Computed values

Task: estimate the revPBE result for tetragonal Al₂PbTe₄ (#97).
Answer: mean electron effective mass 0.19 m_e

Q: What does PBEsol give for Cu (Fm-3m)?
A: The elastic constant C44 is 93.12 GPa.
Measurements on it find a C44 of 75.4 GPa (fcc).

Q: What does PBE give for monoclinic ordered GeS₀.₇₅Se₁.₂₅ (#5) (ε_biax = +1% in the (001) plane)?
A: The hole mass (harmonic mean over directions) is 1.710 m_e, the energy relative to the unstrained cell is 0.707 meV/atom and the mean in-plane stress, positive in tension is 0.418 GPa.

Q: What does optB88-vdW give for rhombohedral CdI₂ (#166)?
A: The shear modulus (Hill average) is 9.01 GPa, the Young's modulus (Hill average) is 23.25 GPa, the elastic constant C11 is 41.62 GPa, the elastic constant C12 is 15.72 GPa and the elastic constant C13 is 9.23 GPa.
When CdI2 (CdI2 type, P-3m1) is measured, the shear modulus is 8.51 GPa (298 K, Hill average of single-crystal elastic constants, Brillouin scattering).

Task: estimate the LAK result for trigonal Cu₅Ni₄Sn₃ (#156) (remark: doubtful: it includes the strain energy of another functional's geometry).
Answer: formation energy 0.08 eV/atom

Q: What does PET-MAD-S 1.6 (machine-learned potential) give for cubic BF₄IPb (#216)?
A: The formation energy is -2.43 eV/atom.

Q: What does revPBE give for simple cubic Bi?
A: The density of states within about 0.2 eV of the Fermi level is 0.590 states/eV per atom.

Q: What does PET-OMAD-S (machine-learned potential) give for Cd5HgS5Se (P3m1)?
A: The elastic constant C44 is 13.35 GPa, the Poisson's ratio (Hill average) is 0.377, the longitudinal speed of sound in a polycrystal is 3.797 km/s, the transverse speed of sound in a polycrystal is 1.685 km/s and the elastic Debye temperature is 192.7 K.